Computed values

According to PBEsol, Al8AsP3Sb4 in R3m, rhombohedral (+3% strain applied along the [11-20] axis) has an energy difference ΔE with respect to the unstrained lattice of 6.019 meV per atom and a tension-positive uniaxial stress of 2.558 GPa.

At the PET-MAD-S 1.6 (machine-learned potential) level, hafnium tantalum niobium nitride (HfTa2Nb4N7) in Cm, monoclinic (+1% (001) biaxial strain, out-of-plane dimension fixed) shows an energy difference ΔE with respect to the unstrained lattice of 4.042 meV per atom and an average in-plane stress (tensile positive) of 5.766 GPa.

According to MACE-MPA-0 (machine-learned potential), intermetallic Ni3Cu5 in Cm, monoclinic ((001) in-plane biaxial strain of +1.5%) has an energy difference ΔE with respect to the unstrained lattice of 2.982 meV per atom and an average in-plane stress (tensile positive) of 2.682 GPa.

According to GFN1-xTB (tight binding), a sheet of MoSe2 (+2% uniaxial strain in its plane, at right angles to a shortest lattice vector, other dimensions held) has an energy difference ΔE with respect to the unstrained lattice of 3.037 meV per atom and an in-plane uniaxial stress (+ tensile, − compressive) of 1.454 N/m.

At the CHGNet 0.3.0 (machine-learned potential) level, ruthenium nickel silicide (RuNi3Si4) in Pm, monoclinic (+1% (001) biaxial strain, out-of-plane dimension fixed) shows an energy difference ΔE with respect to the unstrained lattice of 2.421 meV per atom and an average in-plane stress (tensile positive) of 3.079 GPa.

According to PET-OMat-S (machine-learned potential), a sheet of rhodium dioxide (biaxially strained in plane by +1%) has an energy difference ΔE with respect to the unstrained lattice of 2.647 meV per atom and a mean in-plane stress (σxx + σyy)/2 (negative in compression) of 1.527 N/m.

According to PET-OMAD-S (machine-learned potential), gallium aluminum antimonide (GaAl4Sb5) in Imm2, orthorhombic (-2.25% (010) biaxial strain, out-of-plane dimension fixed) has an energy difference ΔE with respect to the unstrained lattice of 11.70 meV per atom and an average in-plane stress (tensile positive) of -3.011 GPa.

According to SevenNet-l3i5 (machine-learned potential), ZrGe2SiO8 in C2, monoclinic ((001) in-plane biaxial strain of -3%) has an energy difference ΔE with respect to the unstrained lattice of 2.753 meV per atom and an average in-plane stress (tensile positive) of -0.794 GPa.

According to PBE, strontium lead zirconium oxide (SrPbZr2O6) in Pmm2, orthorhombic ((010) in-plane biaxial strain of +0.8%) has an energy difference ΔE with respect to the unstrained lattice of 1.166 meV per atom and an average in-plane stress (tensile positive) of 1.687 GPa.

At the rigid-ion Morse (force field) level, magnesium cobalt oxide (MgCoO2) in Pmmm, orthorhombic ((100) in-plane biaxial strain of +2%) shows an energy difference ΔE with respect to the unstrained lattice of 7.625 meV per atom and an average in-plane stress (tensile positive) of 6.237 GPa.

At the MACE-MPA-0 (machine-learned potential) level, Sn3SiO8 in R-3, rhombohedral ((0001) in-plane biaxial strain of +1%) shows an energy difference ΔE with respect to the unstrained lattice of 3.292 meV per atom and an average in-plane stress (tensile positive) of 4.981 GPa.

At the rev-vdW-DF2 level, Mo2SeTe3 in Imm2, orthorhombic ((010) in-plane biaxial strain of +1%) shows an energy difference ΔE with respect to the unstrained lattice of 2.322 meV per atom and an average in-plane stress (tensile positive) of 1.552 GPa.

At the PBEsol level, AlIn2Ga3As6 in Cm (+1.2% shear strain between [001] and [010]) shows an energy difference ΔE with respect to the unstrained lattice of 0.425 meV per atom and a tangential stress of 0.464 GPa.

According to PET-OMAD-S (machine-learned potential), La3Ag3Si2Ge in P-6, hexagonal (+1% (0001) biaxial strain, out-of-plane dimension fixed) has an energy difference ΔE with respect to the unstrained lattice of 2.076 meV per atom and an average in-plane stress (tensile positive) of 1.499 GPa.

According to PET-MAD-S 1.6 (machine-learned potential), scandium indium gallium oxide (ScInGa2O6) in P-3m1, trigonal ((0001) in-plane biaxial strain of -1%) has an energy difference ΔE with respect to the unstrained lattice of 2.361 meV per atom and an average in-plane stress (tensile positive) of -3.390 GPa.

According to PBE, zinc silicate-II ((001) in-plane biaxial strain of +0.75%) has an energy difference ΔE with respect to the unstrained lattice of 0.517 meV per atom and an average in-plane stress (tensile positive) of 1.079 GPa.

According to PBEsol, intermetallic Ru4CoNiAl6 in Cmmm, orthorhombic ((001) in-plane biaxial strain of -1%) has an energy difference ΔE with respect to the unstrained lattice of 2.689 meV per atom and an average in-plane stress (tensile positive) of -3.457 GPa.

According to PET-OMat-S (machine-learned potential), strontium copper nickel arsenide (SrCuNiAs2) in I-4m2, tetragonal ((110) in-plane biaxial strain of +2.25%) has an energy difference ΔE with respect to the unstrained lattice of 5.352 meV per atom and an average in-plane stress (tensile positive) of 1.959 GPa.

According to PBEsol, NbCoSn half-Heusler ((001) in-plane biaxial strain of +0.75%) has an energy difference ΔE with respect to the unstrained lattice of 1.896 meV per atom and an average in-plane stress (tensile positive) of 2.591 GPa.

According to CHGNet 0.3.0 (machine-learned potential), calcium strontium oxide (CaSrO4) in I422, tetragonal (+3% strain applied along the [001] axis) has an energy difference ΔE with respect to the unstrained lattice of 5.483 meV per atom and a tension-positive uniaxial stress of 4.527 GPa.

According to MACE-MPA-0+D3(BJ) (machine-learned potential), WS2 in P63/mmc (+2.4% biaxial strain in the (0001) plane) has an energy difference ΔE with respect to the unstrained lattice of 18.73 meV per atom and an average in-plane stress (tensile positive) of 6.615 GPa.

According to MACE-MPA-0 (machine-learned potential), cubic sodium tungstate (+2.4% (001) biaxial strain, out-of-plane dimension fixed) has an energy difference ΔE with respect to the unstrained lattice of 5.259 meV per atom and an average in-plane stress (tensile positive) of 2.227 GPa.

At the rigid-ion Morse (force field) level, BST50 in P4/mmm, tetragonal ((001) in-plane biaxial strain of -0.75%) shows an energy difference ΔE with respect to the unstrained lattice of 1.040 meV per atom and an average in-plane stress (tensile positive) of -1.827 GPa.

According to r2SCAN, SnGe5N8 in Pm (-1.2% biaxial strain in the (001) plane) has an energy difference ΔE with respect to the unstrained lattice of 3.968 meV per atom and an average in-plane stress (tensile positive) of -3.650 GPa.